Calculated properties

## Cd4SnSe4Te (R3m), +0.8% (0001) biaxial strain
PET-MAD-S 1.6 (machine-learned potential) results
energy difference ΔE with respect to the unstrained lattice: 0.940 meV/atom
average in-plane stress (tensile positive): 0.758 GPa

## C10H6Se2 (P-1), under 1.5 GPa
LDA results
conduction-band effective mass: 1.23 m₀